Simulation summary

LuRhH6 in R-3m | PBEsol+U+SOC | calculated minimum vertical band gap 1.566 eV
monoclinic Sn2Au4SrBa3 in C2, No. 5 | rev-vdW-DF2 (remark: doubtful: it includes the strain energy of another functional's geometry) | mixing enthalpy with respect to Immm Ba2Au2Sn and Immm Sr2Au2Sn 6.018 meV atom⁻¹
monoclinic Hg2CdMgS4 in Cm, No. 8 | PBEsol | min. optical phonon freq. at Γ (imag. as negative) 26.52 cm⁻¹
Hf2MoIn in P4/mmm, at 6 GPa | HSE06 | atomic volume 19.2 A^3/atom